{"formula": "monoclinic HfO2", "sg": "P21/c", "case": "vacancy of Hf next to a vacancy of O, in its lowest form at each charge", "xc": "HSE", "remark": "its two charges lie on unlike sites or axes; not checked against measurements", "(-2/-3) thermodynamic transition level above the valence band edge [eV]": 5.14, "shift per unit pressure of the (-2/-3) defect level measured from the valence band edge, E_T − E_V [meV/GPa]": 14, "pressure dependence of the (-2/-3) level depth below E_C, d(E_C − E_T)/dP [meV/GPa]": -13}
{"formula": "(Ca + Ta)-doped rutile TiO2 (8-f.u. cell, Ti sites substituted with 1 Ca and 2 Ta)", "case": "lowest arrangement found, stress-free, space group Cm, the ideal rutile cell's axes a ≤ b, single domain at 0 K and fixed strain", "xc": "r2SCAN+rVV10 with PBEsol's Born charges and ε∞", "remark": "this method missed its lab check; the cell is polar, so this may be a frozen ferroelectric's response; undoped rutile TiO2 comes out much too soft", "ε_r along b between E = −1 and +1 MV/cm": 100, "electric-field-induced polarisation at 1 MV/cm along the stiffer of +b and −b [μC/cm2]": 8.49, "stored energy density at 1 MV/cm along the b axis for the stiffer field polarity [J/cm³]": 4.10, "ΔP_b from 0 to 1 MV/cm (E ∥ b, softer sense) [μC/cm2]": 9.08, "b-axis energy storage density (ESD) at 1 MV/cm in the softer sense [J/cm³]": 4.47}
{"formula": "homogeneous gas reaction SiCl(CH3)3 + SiH3 → Si(CH3)3 + SiH3Cl (abstraction route)", "xc": "CCSD(T)//ωB97X-D3(BJ)", "remark": "the same calculation in ωB97M-V missed its lab check on activation energies", "ΔH‡ (298 K, doublet path, vs. separated reactants) [kJ mol⁻¹]": 102.0}
{"formula": "hydrogen interstitial defect in a-In-Zn-O, In/Zn = 1/1", "case": "162-atom sample no. 2", "xc": "HSE", "remark": "a learned potential made the glass; not checked against measurements; the RPA puts such levels lower in energy", "energy below the CB edge at which the formation energies of the most stable +1 site and the most stable -1 site cross (hydride only for charge -1) [eV]": -1.13}
{"formula": "amorphous In-Ga-Zn oxide (In:Ga:Zn = 3:1:2)", "case": "O atom (bonded to 1 In, 1 Ga and 2 Zn at 1.91 to 2.11 Å), defect-free, quenched sample 1", "xc": "HSE06 on r2SCAN geometries", "remark": "such values missed their lab check; a learned potential made the glass", "¹⁷O quadrupole coupling C_Q (eQV_zz/h) [MHz]": 1.78}
{"formula": "CH3NCH2* dissociation to CH2NCH2* + H* at the (111) surface of copper", "xc": "harmonic transition-state theory on r2SCAN+rVV10//rev-vdW-DF2", "remark": "the same calculation in rev-vdW-DF2 missed its lab check on barriers", "lg(k_fwd/s⁻¹) at 200 °C": 3.2, "lg(k_fwd/s⁻¹) at 300 °C": 4.7, "lg(k_fwd/s⁻¹) at 400 °C": 5.8, "lg(k_rev/s⁻¹) at 300 °C, site-normalised, unit coverages": 7.6, "log10 of the reactive sticking coefficient at 300 °C": -3.6}
{"formula": "gaseous GeCl3(OSiH3)", "case": "name: trichloro(siloxy)germane", "xc": "binary-encounter-Bethe (BEB) theory on Hartree-Fock orbitals with an ωB97M-V threshold", "remark": "not checked against measurements", "electron-impact total ionization cross section (TICS) at 100 eV [Å²]": 15.9, "electron-impact total ionization cross section (TICS) at 200 eV [Å²]": 12.5, "electron-impact total ionization cross section (TICS) at 500 eV [Å²]": 7.22, "electron-impact total ionization cross section (TICS) at 1000 eV [Å²]": 4.34}
{"formula": "a-Si3N4 with 4.3 NH2/nm² and 4.3 NH/nm²", "case": "reaction N-H* + Hf(NMe2)4 → N-Hf(NMe2)3* + HNMe2 (Hf(NMe2)4 = tetrakis(dimethylamido)hafnium) at a full inhibitor layer of butyltrihydroxysilane (bound by Si(nBu)(OH)3 + NH2* → SiC4H11O3* + NH3; 3.4 per nm²), less one molecule per cell,, 1.16 nm² cell", "xc": "r2SCAN+rVV10", "remark": "an unconfirmed saddle; one patch of a glass that a learned potential made; the reference layer relaxed to a lower form; the slab has a lower form", "shorter active H-N distance in the transition state [angstrom]": 1.03, "longer of the two reacting H-N distances at the TS [angstrom]": 1.96, "shorter active Hf-N distance in the transition state [angstrom]": 2.31, "longer of the two reacting Hf-N distances at the TS [angstrom]": 3.26}
{"formula": "Cl-terminated Si(001)-(2×1) except at the reaction site", "case": "reaction BH3(g) → BH2* + H* (dissociative adsorption) at the two atoms of one dimer (bare Si and bare Si), 2.36 nm² cell", "xc": "r2SCAN+rVV10", "remark": "this method missed its lab check on barriers; a higher saddle may lie on the way; the saddle covers only a later part of the step", "forward barrier from the beginning of the reaction path [eV]": 0.04, "transition-state energy relative to the separated reactants [eV]": -2.27, "energy barrier of the reverse step [eV]": 0.06}
{"formula": "OH-terminated α-cristobalite SiO2(101), 4.9 single SiOH/nm²", "case": "reaction O-MoCl4* + iPrOH → O-MoCl3(OiPr)* + HCl (co-reactant's ligand exchange; following O-H* + MoCl5 → O-MoCl4* + HCl; the grafted Mo is bonded to one O of the surface), 1.63 nm² cell", "xc": "r2SCAN+rVV10", "R(Mo-O) in the transition-state geometry, new bond [angstrom]": 1.92, "R(H-O) in the transition-state geometry, new bond [angstrom]": 0.99, "R(H-Cl) in the transition-state geometry, new bond [angstrom]": 1.45, "TS bond length of the shorter of the two O–H bonds that are cleaved [angstrom]": 1.36, "TS bond length of the longer of the two O–H bonds that are cleaved [angstrom]": 1.74, "d(Mo–Cl) at the TS (bond cleaved) [angstrom]": 2.55}
{"formula": "Ag in place of one Ni atom 4.4 Å below the Ni-terminated δ-Ni2Si(100) surface", "case": "axes b < a < c", "xc": "rev-vdW-DF2", "remark": "this method missed its lab check on pure metals; the clean slab may be magnetic", "Ag-for-Ni substitutional energy E_subst (reference states: pure solid Ag, pure ferromagnetic solid Ni) [eV]": 1.65}
{"formula": "gas-phase electron-impact dissociative ionization AsClBr + e⁻ → Cl⁺ + AsBr + 2e⁻", "xc": "CCSD(T)//ωB97X-D3(BJ)", "remark": "not checked against measurements", "thermochemical onset at 0 K [eV]": 15.93}